Calculations on an O atom (bonded to 2 In and 2 Zn; 3.32 Å from the defect) at an O vacancy (charge +2; the missing O was bonded to 2 In and 2 Zn; nearest metals Zn at 2.3 Å, In at 2.5 Å, Zn at 3.1 Å, Ga at 3.3 Å and In at 3.3 Å) in amorphous InGaZnO4 of low density (5.24 g/cm³) with r2SCAN meta-GGA (remark: not checked against measurements; a learned potential made the glass; without the cell's charged background, about 0.2 eV higher per unit of positive charge; with the core hole its sign may differ) yield an O 1s binding energy shift in the initial-state approximation, relative to the O mean in the pristine film of 0.43 eV and an initial-state ΔBE(O 1s) vs. the same atom without the defect of 0.10 eV.